Simulation summary

PdCu3Ag5 in Imm2, orthorhombic | optB86b-vdW (remark: doubtful: it includes the strain energy of another functional's geometry) | ΔHf: 0.0 eV atom⁻¹
LaScPd10Ge4 in C2/m, monoclinic | TM (remark: doubtful: it includes the strain energy of another functional's geometry) | ΔHf: -0.6 eV atom⁻¹
Ba2Au5Sb3 in P-4m2, tetragonal | PET-OMat-S (machine-learned potential) | ΔHf: -0.5 eV atom⁻¹
InGaS2 in C2/c, monoclinic | r2SCAN-L | ΔHf: -0.7 eV atom⁻¹
Al3Ga2NP4 in P1 | GGA-PBEsol | ΔHf: -0.6 eV atom⁻¹
Sc4Ni2ZnGa in R-3m, rhombohedral | GGA-PBEsol | ΔHf: -0.5 eV atom⁻¹
SrLa2ZrO6 in R3 | HSE | ΔHf: -3.5 eV atom⁻¹
Ta5Nb3N12 in Pm, monoclinic | r²SCAN | ΔHf: -1.2 eV atom⁻¹
HfTaNbWC4 in Cm, monoclinic | r²SCAN | ΔHf: -0.6 eV atom⁻¹
BaCaLaN2 in P2/m, monoclinic | r2SCAN+D3(BJ) | ΔHf: -1.1 eV atom⁻¹
Ag4CdHgBr8 in Amm2, orthorhombic | LAK (remark: doubtful: it includes the strain energy of another functional's geometry) | ΔHf: -0.8 eV atom⁻¹
Ag6AsPO6 in R3, rhombohedral | GGA-PBEsol | ΔHf: -0.7 eV atom⁻¹
Hf2ZrTiSe8 in C2/m, monoclinic | PET-OMat-S (machine-learned potential) (remark: doubtful: it includes the strain energy of another functional's geometry) | ΔHf: -1.3 eV atom⁻¹
Ca8Mg2Rh in C2/m | GGA-PBEsol | ΔHf: -0.1 eV atom⁻¹
Ta3IrRu3Al in I4mm, tetragonal | PET-OMat-S (machine-learned potential) | ΔHf: -0.5 eV atom⁻¹
WMoSeTe3 in Pm, monoclinic | rev-vdW-DF2 | ΔHf: -0.2 eV atom⁻¹
Ti4Fe2PdPtSb4 in I-4 | r²SCAN | ΔHf: -0.6 eV atom⁻¹
GeTiSe3 in R-3, sheet, 1 layer | LDA (remark: doubtful: it includes the strain energy of another functional's geometry) | ΔHf: -0.6 eV atom⁻¹
NiPt7Al4 in Pm | r²SCAN | ΔHf: -0.9 eV atom⁻¹
Fe7InC2 in Fm-3m, cubic | r²SCAN | ΔHf: 0.2 eV atom⁻¹
Sn4PbHgSe6 in C2/m | BEEF-vdW (remark: doubtful: it includes the strain energy of another functional's geometry) | ΔHf: -0.4 eV atom⁻¹
Sr4AlIn3 in Pm | r²SCAN | ΔHf: -0.4 eV atom⁻¹
Cs4PtO4 in I4/m, tetragonal | r²SCAN | ΔHf: -1.2 eV atom⁻¹
AlSn4 in Ccce, orthorhombic | r²SCAN (remark: doubtful: it includes the strain energy of another functional's geometry) | ΔHf: 0.2 eV atom⁻¹
CsPdCl3 in Ibam, orthorhombic | HSE | ΔHf: -1.3 eV atom⁻¹
FeIr3Ga2 in P4/mmm, tetragonal | r²SCAN (remark: doubtful: it includes the strain energy of another functional's geometry) | ΔHf: -0.4 eV atom⁻¹
Y3GeTe2 in P-3m1 | HSE (remark: doubtful: it includes the strain energy of another functional's geometry) | ΔHf: -1.5 eV atom⁻¹
Ba3Si2GeO9 in R-3m, rhombohedral | LDA | ΔHf: -3.1 eV atom⁻¹
SrAgZnSi2 in I-4m2, tetragonal | MACE-MPA-0 (machine-learned potential) | ΔHf: -0.3 eV atom⁻¹
Mg2ZnS2Se in Cmc2_1, orthorhombic | PET-MAD-S 1.6 (machine-learned potential) | ΔHf: -1.4 eV atom⁻¹
Sc5IrNi4 in P4/mmm, tetragonal | PET-OMat-S (machine-learned potential) | ΔHf: -0.6 eV atom⁻¹
Y6NiBr10 in P-1, triclinic | MS-B86bl (remark: doubtful: it includes the strain energy of another functional's geometry) | ΔHf: -1.6 eV atom⁻¹